Simulation summary

Within DFT (PBEsol), tetragonal ordered Hf₀.₂Zr₀.₈O₂ in I4/m, tetragonal ((001) in-plane biaxial strain of -0.75%) is found to have a volume of 11 Å³ per atom. Within PBE+U, SrVB3O7 in Cmme is found to have a volume of 10 Å³ per atom. tetragonal Ba₂HfPbO₆ in P4/mmm, tetragonal was studied in PET-OMAD-S (machine-learned potential), where its volume equals 15 Å³ per atom. orthorhombic MgAgCu in Imma, orthorhombic (uniaxial [010] strain of +1%) was studied in EAM (force field), where its volume equals 18 Å³ per atom. Within DFT (PBEsol), monoclinic Sr₂HfPbO₆ in C2/m, monoclinic is found to have a volume of 14 Å³ per atom. trigonal GaAlNP in P3m1, trigonal was studied in vdW-DF-cx, where its volume equals 16 Å³ per atom. Hg5Se2Te3 in I-4m2 was studied in LAK, where its volume equals 35 Å³ per atom. Cu2InGaO4 in P2/m was studied in RPBE, where its volume equals 13 Å³ per atom.